DFT results

We ran DFT-PBEsol on a 2D sheet of germanium(II) selenide and found that its calculated band gap is 0.80 eV.

We ran RPBE on monoclinic B11SiAs2 (space group C2/m) (small pair separation) (remark: doubtful: the cell, or its vacuum, may be too small for this result) and found that its calculated widest gap near the Fermi level is 0.435 eV and its calculated gap between filled and empty levels is 0.435 eV.

We ran DFT-PBE on a slab cut parallel to the (110) plane of cobalt disilicide (approximately 9 Å thick, with Ti on the outermost Si sites) and found that its density of states within about 0.2 eV of the Fermi level is 0.639 states/eV per atom and its largest spin moment on one atom is 0.002 μB.

When trigonal PbGe3(11-20) (space group P3m1) (d_slab = 6.3 Å) is calculated with DFT-PBEsol, the mean distance to the nearest neighbour is 2.593 Å, the distance between the film's outermost nuclei is 5.226 Å and the shortest distance between two atoms is 2.443 Å.

We ran DFT-r2SCAN on a neutral missing O atom (v_O) in a sheet of iridium(IV) oxide (36-site supercell) (remark: doubtful) and found that its work function is 6.71 eV.

We ran DFT-PBEsol on trigonal CoNi2Al3 (space group P-3m1) and found that its density of states within about 0.4 eV of the Fermi level is 0.612 states/eV per atom.

We ran DFT-PBE on hexagonal NiAl7(11-20) (space group P-6m2) (d_slab = 7.1 Å) and found that its work function is 4.01 eV.

When the (010) surface of Ca2AgGa (space group Amm2) (6.1 Å film) is calculated with DFT-PBEsol, the density of states within about 0.2 eV of the Fermi level is 0.805 states/eV per atom.

When a 2D sheet of ordered Mo0.5W0.5PBr is calculated with SevenNet-0+D3(BJ) (machine-learned potential) (remark: doubtful: the cell and its end members may not have kept one structure), the energy of mixing from MoPBr and WPBr as such sheets is 0.288 meV/atom.

We ran r2SCAN+rVV10 on a neutral Y-on-Lu antisite defect (Y_Lu) in tetragonal YLuB4C4 (space group P4/m) (40-atom cell, μ_i = μ_i(pure element)) (remark: doubtful: it includes the strain energy of another functional's geometry) and found that its formation energy is -0.31 eV.

We ran GW (G0W0@PBE) on tetragonal PbGeTi2O6 (space group I4mm) and found that its calculated band gap is 2.80 eV.

We ran DFT (LDA) on a neutral missing Ni atom (v_Ni) in hexagonal KNi2In9 (space group P6/mmm) (24-site supercell) and found that its density of states within about 0.4 eV of the Fermi level is 0.358 states/eV per atom.